Calculated properties

Within HSEsol, Pt2ZnAl2 (P-3m1) (at 8 GPa) is found to have a second-order elastic constant C33 of 347.6 GPa, a second-order elastic constant C44 of 79.82 GPa, a Poisson's ratio (Hill) of 0.336, a longitudinal acoustic velocity (polycrystalline average) of 5.198 km s⁻¹, a polycrystalline shear wave velocity of 2.584 km s⁻¹ and a Debye temperature (elastic) of 349.9 K.

Within BEEF-vdW, Sc5SbBi4 (Immm) (remark: doubtful: it includes the strain energy of another functional's geometry) is found to have a formation enthalpy of -0.7 eV/atom.

Within r2SCAN+rVV10, C10H4F2O2S (Pnma) (at 3 GPa) is found to have an electron effective mass of 2.03 m₀.

Within hybrid DFT (HSE06), FrRb2NbTe4 (I-42m) is found to have an average volume per atom of 47 Å³ per atom.

Within DFT (PBEsol), Na3RhO4 (I4/mmm) is found to have a net spin moment of 0.2 μB per atom.

SiTe2 (I4/mcm) was studied in MACE-MPA-0 (machine-learned potential), where its average volume per atom equals 26 Å³ per atom.

Within r2SCAN0, C9H6FeO8 (P-1) (at 1 GPa) is found to have a calculated minimum direct energy gap of 4.720 eV.

Within optPBE-vdW, LiAgC2 (P-6m2) is found to have a Voigt–Reuss–Hill shear modulus of 18.18 GPa, an aggregate Young's modulus Y (VRH) of 47.52 GPa, a second-order elastic constant C11 of 36.92 GPa, a second-order elastic constant C12 of 19.62 GPa and a second-order elastic constant C13 of 3.12 GPa.

LiTiRhPb (F-43m) was studied in rVV10, where its bulk modulus B0 equals 111 GPa.

Within DFT (r2SCAN), MgHg2Zn2Te5 (Imm2) is found to have an average volume per atom of 32 Å³ per atom.

Within DFT (LDA), MgCuZn4O6 (P3) is found to have a net spin moment of 0.1 μB per atom.

Cd4HfSiO8 (P2/m) was studied in evGW@r2SCAN, where its calculated minimum direct energy gap equals 3.016 eV.

Within DFT (LDA), Ag2In5 (C2/m) is found to have an electronic DOS in a window of about ±0.2 eV centered on the Fermi energy of 0.409 states/eV per atom.

Mo2Cr3C2 (C2/m) (+2.4% uniaxial strain along [100]) was studied in DFT (r2SCAN), where its lattice parameter along the a axis equals 8.662 Å, its b equals 2.848 Å, its unit cell dimension c equals 6.581 Å, its mass per unit volume equals 8.387 g/cm^3, its average nearest-neighbor distance ⟨dNN⟩ equals 2.094 Å and its shortest bond length from Cr to its first coordination sphere equals 2.015 Å.

Within hybrid DFT (HSE06), MgCa (Pm-3m) is found to have an average volume per atom of 32 Å³ per atom.

Within PBEsol+SOC, Na2Mn3Cl8 (R-3m) (spins parallel) is found to have a maximum site-projected spin moment of 4.427 Bohr magnetons and a maximum absolute local orbital moment of 0.003 Bohr magnetons.